Compound  Space group  System  Method  Calculated band gap [eV]
(11-20)-oriented NaKTeBr₆ surface  P312  d_slab = 3.7 Å  EV93  0.00
NiIr₂Fe  I-4m2  -  HSE06 hybrid DFT  0.00